{"compound": "La₄AsTe₃", "space_group": "Cmmm, no. 65", "method": "r2SCAN+rVV10", "bulk modulus [GPa]": 62}
{"compound": "VMo2C2", "space_group": "R-3m", "method": "r²SCAN", "bulk modulus [GPa]": 293}
{"compound": "La₄PtPSe₂", "space_group": "P2/m, no. 10", "method": "r2SCAN+rVV10", "bulk modulus [GPa]": 71}
{"compound": "Ti3Zn2N", "space_group": "P4132", "method": "r²SCAN", "bulk modulus [GPa]": 155}
{"compound": "Y₂ScFe₉", "space_group": "R3̄m, no. 166", "method": "r²SCAN", "bulk modulus [GPa]": 113}
{"compound": "Nb₄Zn₂C", "space_group": "Fd3̄m, no. 227", "method": "r²SCAN", "bulk modulus [GPa]": 198}
{"compound": "ScCu₄Au", "space_group": "F4̄3m, no. 216", "method": "r²SCAN", "bulk modulus [GPa]": 146}
{"compound": "NiRh5Zn4", "space_group": "P4/mmm", "method": "r²SCAN", "bulk modulus [GPa]": 200}
{"compound": "LaAgBiO", "space_group": "P4/nmm, no. 129", "method": "r²SCAN", "bulk modulus [GPa]": 62}
{"compound": "SrIr₂SnSb", "space_group": "P4/nmm, no. 129", "method": "r²SCAN", "bulk modulus [GPa]": 121}
{"compound": "Ca3Pd", "space_group": "Pnma", "method": "r²SCAN", "bulk modulus [GPa]": 28}
{"compound": "CaIn₅S₈", "space_group": "F4̄3m, no. 216", "method": "r2SCAN+rVV10", "bulk modulus [GPa]": 63}